Computed values

[r²SCAN + SOC] CrRh4ZnGa2 [#123]: orbital magnetic moment of chromium with spins along c = 0.008 μB, orbital magnetic moment of rhodium with spins along c = -0.007 μB, Cr orbital moment for magnetization along the b axis = 0.002 μB, Rh orbital moment for magnetization along the b axis = -0.008 μB